wurtzite aluminium nitride [P63mc], boron dopant on an aluminum site next to the nitrogen self-interstitial (B_Al–N_i), charge +1, spin 1, about Cs symmetry, nucleus: N with 4 Al at 1.84 to 1.87 Å, 2.64 Å from the atom with the most spin / r2SCAN on HSE06 geometries (remark: the ground state is unsure; in a test radical the isotropic part was over 25% off the all-electron value) / ¹⁴N Fermi contact hyperfine constant 3.69 MHz / dipolar hyperfine coupling T of ¹⁴N (A∥ = A_iso + 2T) 1.32 MHz
the reaction Si2Cl6* → 2 SiCl3* on Si-terminated NiSi2(111) precovered with 5.2 CH2CHCH2 per nm², 1.15 nm² cell / harmonic transition-state theory on rev-vdW-DF2 (remark: this method missed its lab check on clean surfaces' barriers; the layer has a lower arrangement that the search missed; the barrier may be too high, as the path starts above the reactants' lowest state; the surface itself rearranges; the layer rearranges into a higher form than its reference, and a lower one may exist; the search may have missed a lower arrangement of the layer; the barrier may be too low, as DFT didn't follow the whole path; may be too fast, as any rise to the separated fragments isn't counted) / log10(reaction probability per collision from the gas) at 300 °C, site blocking by the layer ignored -56.5